Q: What does r²SCAN+rVV10 give for antipolar Pbca-ZrO2 with 6.25% of the host cations replaced by erbium and 1.56% of the oxygen sites left vacant to compensate (Zr30Er2O63 SQS supercell, one configuration, matched to the polar phase's (111) plane at 0% biaxial strain, own lowest-energy orientation)?
A: The mean Bader charge of Er is 2.20 e, the mean Bader charge of Zr is 2.69 e and the mean Bader charge of O is -1.35 e.